Simulation summary

We ran HSE06 on a Ta interstitial in monoclinic HfO2 (net spin moment: 1 μB for charge -2, 0 μB for charge -3) (remark: one charge is never the lowest (negative U); the carrier changes its orbital on the way; such barriers missed their lab check, and real ones can be far lower) and found that its classical capture barrier from the configuration-coordinate curves (electron capture at charge -2) is 0.17 eV and its Marcus capture barrier (electron capture at charge -2) is 0.11 eV.